DFT results

compound, system, functional, "near-Fermi-level density of states (DOS, window half-width ≈ 0.2 eV) [states/eV per atom]"
IrNiSi2, "slab cut parallel to the (010) plane, about 12 Å thick, orientation given in the ordered crystal's axes, with platinum in place of the outermost iridium", GGA-PBE, 0.421